compound & space group & system & theory & remark & result \\
\hline
Sr$_3$SiO(001) slab & Pnma & 14.1 Å film & mBEEF & - & ionisation energy 1.92 eV \\
Hf$_3$Ti$_7$Ga$_3$Sb$_3$ & P-62m & neutral Hf-on-Ga antisite (Hf$_\text{Ga}$), 32-atom cell, from the pure elements & DFT-HSE06 & doubtful: it includes the strain energy of another functional's geometry & formation energy E$_f$ 2.74 eV \\
LaAu$_2$Ge$_2$ & I4/mmm & Cd substituting for Au (Cd$_\text{Au}$), 1 in 10 & vdW-DF2 & - & DOS within ~0.4 eV of E$_F$ 0.311 states/eV per atom \\
TiVAl$_2$ & - & (100)-oriented film, about 8 Å thick ({110} on the underlying tetragonal axes), with In for the outermost Al & DFT-PBEsol & - & DOS within ~0.2 eV of E$_F$ 0.820 states/eV per atom; highest spin moment of any atom 0.092 Bohr magnetons \\
Mg$_3$Ir$_2$PdIn$_3$ & P-62m & - & DFT-PBEsol & - & bulk modulus K 111 GPa \\
IrB$_2$(100) slab & Pmmn & 7.8 Å film & DFT-PBEsol & - & DOS within ~0.2 eV of E$_F$ 0.229 states/eV per atom \\
Hf$_2$Zn & I4/mmm & - & PET-OMat-S (machine-learned potential) & - & average volume per atom 19.7 Å3/atom \\
CaNbB$_4$(11-20) slab & P6/mmm & 7.7 Å film & r2SCAN+D3(BJ) & - & surface energy per unit area 2.90 J m⁻² \\
MnNi5 & Cmmm & (010) surface, 10.5 Å film & DFT-PBEsol & - & magnetization M 0.93 Bohr magnetons per atom \\
Ta$_3$Nb$_2$Mo$_2$P$_7$ & P3m1 & neutral vacant Mo site (Va$_\text{Mo}$) (site 1 of 2), 42-atom cell, from the pure elements & DFT-HSE06 & doubtful: it includes the strain energy of another functional's geometry & formation energy E$_f$ 3.48 eV \\
InMnI3 & - & (110) film, about 8 Å thick (on the ordered crystal's own axes), with Br for the outermost I & DFT-HSE06 & - & theoretical electronic band gap 3.01 eV \\
Zr$_2$SSe$_3$ & Pmn2$_1$ & - & r2SCAN+rVV10 & - & theoretical E$_g$^dir 0.866 eV \\